Computed values

Within transition-state theory on r2SCAN+rVV10 (no better than guessing on published processes), the initial uptake of (1-ethyl-1,4-cyclohexadiene)(ethylbenzene)ruthenium after the inhibitor trimethoxy(propyl)silane (100 Pa; a full layer wherever it stays) on clean Ru(0001) vs. SiOCH modelled as methylated a-SiO2 with 2.8 Si-CH3/nm² and 1.4 OH/nm² (10 Pa precursor partial pressure) (remark: this method missed its lab check on sticking probabilities; first steps on ideal surfaces, not a film's selectivity; one patch of a glass that a learned potential made; the limits are for a further step that takes 1 s or no time; the slab may have a lower form; this approach missed its lab check on selectivity; uptake on Ru(0001) is rough; uptake on SiOCH may be too low) is found to have a lower estimate of log10 of the relative uptake rate, Ru(0001) vs. SiOCH, at T = 150 °C of -14.5, a lower estimate of log10 of the relative uptake rate, Ru(0001) vs. SiOCH, at T = 250 °C of -11.3, a lower estimate of log10 of the relative uptake rate, Ru(0001) vs. SiOCH, at T = 350 °C of -10.3, an upper limit of the log10 uptake-rate ratio Ru(0001)/SiOCH at 150 °C of -12.5, an upper limit of the log10 uptake-rate ratio Ru(0001)/SiOCH at 250 °C of -7.2 and an upper limit of the log10 uptake-rate ratio Ru(0001)/SiOCH at 350 °C of -4.4.